DFT results

NiI2F2 (space group Cmmm)
functional: DFT-HSE06
calculated bandgap: 0.00 eV

rhombohedral Mg2Pd3Si (space group R-3m)
functional: DFT-HSE06
calculated bandgap: 0.00 eV